InNi6Sc12 (Im-3) was studied in DFT (r2SCAN) (remark: the magnetic order is undecided), where its largest site-resolved magnetic moment equals 0.07 μB, its magnetization equals 0.07 T, its abs(P(EF)) equals 21 % and its lowest energy among non-FM spin configurations, referenced to FM equals 3 meV per magnetic atom.
Within DFT (r2SCAN), the O interstitial in TiZr3 (Pm-3m) is found to have a binding energy of a single interstitial O atom of 6.00 eV, a partial atomic volume of a single added O atom of 2.3 Å^3 and a ΔM_tot of the cell on adding one O atom of 0.00 μB.
TaRuO4 (Cmmm) was studied in DFT (r2SCAN) (remark: the magnetic order is undecided), where its largest site-resolved magnetic moment equals 0.67 μB, its magnetization equals 0.18 T, its abs(P(EF)) equals 80 % and its lowest energy among non-FM spin configurations, referenced to FM equals 1 meV per magnetic atom.
Within DFT (r2SCAN), PtBa (P6_3/mmc) is found to have a crystal density of 9.05 g/cm³, an energy relative to competing phases of -43 meV/atom, an E_coh of 4.75 eV/atom and a total DOS at the Fermi energy of 0.25 per eV per atom.
Within hybrid DFT (HSE06), RbAs (P2_12_12_1) is found to have a calculated band-gap energy of 1.29 eV.
Within DFT (r2SCAN), Ga2Ag3Ba (P6/mmm) is found to have a formation energy from the elements of -0.21 eV/atom.
Y2GaS (Cmcm) was studied in hybrid DFT (HSE06), where its calculated band-gap energy equals 0.00 eV.
Ni4LaSb3O12 (P1) was studied in DFT (r2SCAN), where its formation energy from the elements equals -1.61 eV/atom.